Calculated properties

| Compound | Space group | Case | Method | Remark | Surface formation energy [J m⁻²] |
|---|---|---|---|---|---|
| Sr2Ca2In2N | I41/amd | (110) surface plane, t_film = 5.5 Å | GGA-PBEsol | - | 0.85 |
| Sc2GaSn3 | I41/amd | (001) surface plane, t_film = 7.5 Å | GGA-PBEsol | - | 1.08 |
| CsK2AsO4 | I-42m | (100) surface, 9.6 Å film | r2SCAN+D3(BJ) | - | 0.50 |
| ZrVS4 | Pc | (010) surface plane, t_film = 12.0 Å | HSE | doubtful: it includes the strain energy of another functional's geometry | 0.84 |